Simulation summary

formula  space group  functional  result
Zr$_3$SeS$_4$  R$\bar{3}$m, #166  DFT-r2SCAN  formation energy -1.8 eV per atom
(111) Hf$_2$TiAl surface  I4/mmm, #139  DFT-r2SCAN  surface energy 2.0 J/m²